amorphous InGaZnO4 of low density (5.53 g/cm³), O atom (bonded to 2 In and 2 Ga; 3.20 Å from the defect) at an O vacancy holding two H (charge +2; as one H on metal and a hydroxyl; the missing O was bonded to 2 In and 1 Zn; nearest metals In at 2.1 Å, In at 2.1 Å, Zn at 2.6 Å, Zn at 3.6 Å and Zn at 3.6 Å) by HSE06 on r2SCAN geometries (remark: such values missed their lab check; a learned potential made the glass) -> quadrupole coupling C_Q of ¹⁷O 1.52 MHz